First-principles data

formula & space group & system & method & remark & result \\
\hline
HfSn2O6 & P-31m & - & DFT-r2SCAN & - & Voigt–Reuss–Hill shear modulus 108.9 GPa; Young's modulus (Voigt–Reuss–Hill average) 278.7 GPa; stiffness matrix element C11 373.0 GPa; stiffness matrix element C12 164.0 GPa; stiffness matrix element C13 152.5 GPa \\
cubic IrSn₂ & #225 & -0.8% biaxial strain in the (001) plane & HLE17 & - & N(E) within ~0.2 eV of EF 0.401 states/eV per atom; ⟨vF⟩ 8.076 10⁵ m/s \\
Br & I4/mmm & - & DFT (LDA) & - & N(E) within ~0.2 eV of EF 0.391 states/eV per atom; ⟨vF⟩ 13.70 10⁵ m/s \\
tetragonal Zr₂FeIr₂CoGa₂ & #115 & - & PBEsol+SOC & - & magnetization M 0.09 μ_B/atom \\
monoclinic ordered In₀.₂₅Al₀.₁₂₅Ga₀.₆₂₅P₀.₇₅As₀.₂₅ & #6 & - & PET-MAD-S 1.6 (machine-learned potential) & - & volume per atom 22.3 Å3/atom \\
rhombohedral Fr₄MgP₂ & #166 & - & DFT-HSE06 & - & computed lowest direct bandgap 1.011 eV; harmonic average of the effective mass of holes over crystal directions 1.281 m_e \\
trigonal Ni₂AuIn₂ & #156 & - & DFT (LDA) & - & ΔHf -0.21 eV/atom \\
orthorhombic TiTa₃B₄ & #25 & -1.2% uniaxial strain along [001] & DFT-r2SCAN & - & length of lattice vector a 3.134 angstrom; unit-cell parameter b 3.277 angstrom; c 8.559 angstrom; crystallographic density Dx 11.97 g/cm³; ⟨dNN⟩ 2.128 angstrom; minimum first-shell distance around Ta 2.385 angstrom \\
carbon dioxide phase I & - & at 3 GPa & rVV10 & doubtful & harmonic average of the effective mass of holes over crystal directions 3.352 m_e \\
trigonal Mg₃Nb₆O₁₁ & #164 & +1.5% biaxial strain in the (10-10) plane, other dimensions held & evGW@r2SCAN & - & computed lowest direct bandgap 1.888 eV \\
rhombohedral Ni₂ZrSnO₆ & #146 & spins ferromagnetic & sX-LDA & - & harmonic average of the effective mass of holes over crystal directions 2.325 m_e; maximum atom-resolved spin moment 1.812 μ_B \\
HfMoS2Te2 & P-6m2 & - & SOGGA & doubtful: it includes the strain energy of another functional's geometry & ΔHf -0.84 eV/atom \\
cubic TaNiAgAl & #216 & - & DFT (LDA) & - & ΔHf -0.01 eV/atom \\
orthorhombic BeHg₃SeTe₃ & #38 & at 1 GPa & DFT-HSE06 & - & lowest photon energy hν with α ≥ 10 μm⁻¹ 2.122 eV; reflectance (589 nm) 31.68 %; n(589 nm) 3.511; optical extinction coefficient at a wavelength of 589 nm 0.454; n(193 nm) 1.994; optical extinction coefficient at a wavelength of 193 nm 1.863 \\
SrPdAs & P-6m2 & - & DFT (LDA) & - & computed E_gap 0.00 eV \\
C14H8N2Se3 & Pca21 & at 4 GPa & HSE06+D3 & - & computed lowest direct bandgap 1.902 eV; harmonic average of the effective mass of holes over crystal directions 2.352 m_e \\